crystal; space group; system; experiment; theory; remark; result
4H-SnS2; -; -; a = 3.65, c = 11.8 Å (berndtite-4H); r2SCAN+rVV10; -; "a-axis lattice constant 3.661 Å; cell parameter along the c axis 11.94 Å"
orthorhombic CaTiO3; Pnma; Bi(Ti), 1 out of 8; -; RS-DDH; doubtful; "total spin magnetic moment of the cell 0.500 μ_B; max. atomic spin moment m_s 0.086 μ_B"
Sn2PtS3Se3; P3m1; -; -; BEEF-vdW; -; "C13 6.06 GPa; C33 12.82 GPa; C44 3.41 GPa; ν_H 0.243"
V8Ru; I4/mmm; (101) surface, 5.6 Å film; -; HISS; -; vacuum work function 3.63 eV
C-type Lu2Si2O7; -; Se(O) (site 3 of 3), 1 out of 28; -; SevenNet-l3i5+D3(BJ) (machine-learned potential); -; substitutional energy 5.29 eV
Na2TiO3; C2/c; (001) surface, 7.5 Å film; -; DFT-PBEsol; -; ionization potential 5.04 eV
Mg2La3In; C2/m; Hg(In), 1 out of 4; -; DFT-PBEsol; -; substitutional energy 0.02 eV
In5Al2N3As4; R3m; -; -; r2SCAN+SOC; -; density of states N(E) averaged over approximately E_F ± 0.4 eV 0.073 states/eV per atom
(11-20) YNiCuZn surface; R3m; 4.1 Å thick film; -; DFT-r2SCAN; -; surface formation energy 1.43 J/m^2
Pd8Si2S; P-1; neutral Si vacancy, 33-atom cell, from the pure elements; -; BLYP; doubtful: it includes the strain energy of another functional's geometry; E_f 1.31 eV
MoNiCu2; P4mm; -; -; HSE12s; -; computed energy band gap 0.00 eV
RuPt2NiAl4; I4/mmm; Ru(Ni)×, 32-atom supercell; -; DFT-r2SCAN; -; density of states N(E) averaged over approximately E_F ± 0.4 eV 0.293 states/eV per atom
ZrS2; -; two-dimensional crystal; -; MS2; -; "computed widest DOS gap near the Fermi level E_F 1.601 eV; computed E_gap (HOMO-LUMO) 1.601 eV"
Ti3CN2; P4/nmm; neutral Ti vacancy (next to 6 N), 48-atom cell, from the pure elements; -; DFT (LDA); doubtful: it includes the strain energy of another functional's geometry; E_f 4.54 eV
(110) Fr2NaInF6 surface; Fm-3m; 9.5 Å thick film; -; DFT-PBEsol; -; electron affinity (EA) 2.76 eV
reidite (ZrSiO4); -; Ir(Si), dopant: Ir, 25%; -; DFT (LDA); -; "total spin magnetic moment of the cell 1 μ_B; max. atomic spin moment m_s 0.400 μ_B"
Y3Au7Ga4; P-1; V(Au)× (next to 6 Au, 2 Ga and 4 Y), 28-atom supercell; -; DFT-r2SCAN; doubtful: a label or description may not fit the structure that was computed; average outward breathing displacement of the defect's nearest neighbours -0.213 Å
HfSnSSe3; -; V(Se)× (site 3 of 3) in a sheet, pure-element reservoirs, 24-atom supercell; -; DFT-PBEsol; -; E_f 0.93 eV
(101) Pd5Cu4 surface; I4/mmm; 13.4 Å thick film; -; HSE03; -; density of states N(E) averaged over approximately E_F ± 0.2 eV 0.445 states/eV per atom
Sr2TiTaO6; Fm-3m; neutral Ti-on-Ta antisite, 40-atom cell, from the pure elements; -; DFT-r2SCAN; -; E_f -1.41 eV
(11-20) Ni6In2SnSb surface; P-6m2; 8.3 Å thick film; -; MS1; -; computed energy band gap 0.00 eV
MnCrPt6; P4/mmm; -; -; HSE12s; -; "density of states N(E) averaged over approximately E_F ± 0.4 eV 0.561 states/eV per atom; spin polarization around the Fermi energy 21.00 %; max. atomic spin moment m_s 4.442 μ_B"
Ta6CN2; P-3m1; C(N)×, 36-atom supercell; -; DFT-HSE06; -; density of states N(E) averaged over approximately E_F ± 0.4 eV 0.320 states/eV per atom
(100) MgAg2GeSe4 surface; I-4; 5.9 Å thick film; -; DFT-r2SCAN; -; electron affinity (EA) 3.72 eV
LiCdInTeSe2; P1; -; -; DFT-PBEsol; doubtful; "average high-frequency dielectric constant 7.216; polarization-averaged long-wavelength refractive index 2.686"
TiNbGe; P-62m; -; -; DFT-r2SCAN; -; "a-axis lattice constant 6.889 Å; cell parameter along the c axis 3.602 Å"
(010) Li2NiO3 surface; C2/m; 8.4 Å thick film; -; DFT-PBEsol; -; "average nearest-neighbour interatomic distance 1.877 Å; geometric slab thickness excluding atomic radii 7.303 Å; shortest interatomic distance d_min 1.726 Å"
(110) half-Heusler ThRhSb surface; -; 4.7 Å thick film; -; TASK; -; ionization potential 3.08 eV
Fe4ZnGa; C2/m; (100) surface, 10.5 Å film; -; HISS; -; net magnetic moment μ 1.88 μB per atom
Y2Zr2O7; C2/m; F(O) (4-fold site), 1 out of 21; -; WC; -; "total spin magnetic moment of the cell 1 μ_B; max. atomic spin moment m_s 0.261 μ_B"
Ba2AuCu3As4; P-4m2; V(As)× (site 2 of 3), pure-element reservoirs, 40-atom supercell; -; r2SCAN-L; doubtful: it includes the strain energy of another functional's geometry; E_f 0.68 eV
Sc4N2Se3; C2/m; (010) surface, 7.3 Å film; -; DFT-PBEsol; -; ionization potential 4.82 eV